orthorhombic ordered ZrBr2.5Cl0.5 [Amm2]; rVV10; E_form -1.71 eV atom⁻¹
monoclinic ordered GeS0.25Te0.75 [C2/m]; r2SCAN meta-GGA; E_form 0.00 eV atom⁻¹
tetragonal LaLuZrGa2 [I-4m2]; r2SCAN meta-GGA; E_form -0.48 eV atom⁻¹
orthorhombic ordered Sn0.625Si0.375 [Amm2]; DFT-LDA; E_form 0.13 eV atom⁻¹
orthorhombic MgMn2Au2Sn [Imm2]; DFT (PBEsol) (remark: not the ground state); E_form 0.06 eV atom⁻¹
monoclinic NaSbTi2O6 [C2/m]; MACE-MPA-0 (machine-learned potential); E_form -2.52 eV atom⁻¹
orthorhombic Sc2InF7 [Cmmm]; r2SCAN meta-GGA; E_form -3.77 eV atom⁻¹
Ti4SiC2S [P-6m2]; rSCAN; E_form -1.17 eV atom⁻¹
triclinic Na2InBiIBr5 [P1]; r2SCAN meta-GGA; E_form -1.26 eV atom⁻¹
trigonal Tl3ClBr2 [P-3m1]; DFT (PBEsol); E_form -0.91 eV atom⁻¹
LiZrRhSn [F-43m]; DFT (PBEsol); E_form -0.80 eV atom⁻¹
cubic MgCu2Ga [Fm-3m]; r2SCAN meta-GGA; E_form -0.15 eV atom⁻¹
CrFe2ScN [P4/mmm]; PET-OMat-S (machine-learned potential); E_form -0.24 eV atom⁻¹
ScAgF4 [P4/mmm]; MS-PBEl; E_form -2.78 eV atom⁻¹
triclinic AgCuIn2Se2S2 [P1]; DFT-LDA; E_form -0.48 eV atom⁻¹
orthorhombic Hf3CN2 [Immm]; r2SCAN+SOC (remark: doubtful: it includes the strain energy of another functional's geometry); E_form -1.70 eV atom⁻¹
monoclinic Au2ZnIn2Se4S [Cm]; PET-OMat-S (machine-learned potential); E_form -0.38 eV atom⁻¹
LiInSe2 [R-3m]; DFT (PBEsol); E_form -0.81 eV atom⁻¹
tetragonal ZrIrAuZn [I-4m2]; HSE06 hybrid DFT; E_form -0.59 eV atom⁻¹
trigonal CsMgBiBr6 [P312]; HSE06 hybrid DFT; E_form -1.42 eV atom⁻¹
cubic NdNi4In [F-43m]; MACE-MPA-0 (machine-learned potential); E_form -0.32 eV atom⁻¹
monoclinic SnPt2S2Se4 [C2/m]; HSE06+D3(BJ); E_form -0.52 eV atom⁻¹
Pd4CuGaAs [P4/mmm]; r2SCAN+SOC; E_form -0.42 eV atom⁻¹
rhombohedral Hf2InC [R3m]; r2SCAN+SOC (remark: doubtful: it includes the strain energy of another functional's geometry); E_form -0.82 eV atom⁻¹
hexagonal TaWInC [P-6m2]; MS0; E_form -0.03 eV atom⁻¹
orthorhombic Ca3MgF8 [Immm]; HSE06 hybrid DFT (remark: doubtful: it includes the strain energy of another functional's geometry); E_form -3.92 eV atom⁻¹
tetragonal TiAu2Cu [P4mm]; DFT-LDA; E_form -0.20 eV atom⁻¹
monoclinic Sr5CaAg4Zn2 [C2/m]; HSE06 hybrid DFT; E_form -0.18 eV atom⁻¹
CaMgAgEu [F-43m]; HSE06 hybrid DFT (remark: not the ground state); E_form -0.12 eV atom⁻¹
tetragonal Sc2ZrGaC [P4/mmm]; SCAN (remark: doubtful: it includes the strain energy of another functional's geometry); E_form -0.77 eV atom⁻¹
tetragonal Ca3AsBrCl2 [P4/mmm]; vdW-DF2; E_form -2.29 eV atom⁻¹
triclinic Ba2CaB2Se4O2 [P-1]; r2SCAN meta-GGA; E_form -1.99 eV atom⁻¹